Q: What does DFT-r2SCAN give for a dangling bond on an O atom bonded to one Si, near the interface between SiO2 and Si(001), model 4 (a-SiO2 side of interface 2, d = 3.1 Å) (remark: one site in one model; shallow levels aren't counted; a metastable neutral radical may be missing)?
A: The stable defect charge state q from VBM to CBM of Si is -1 e.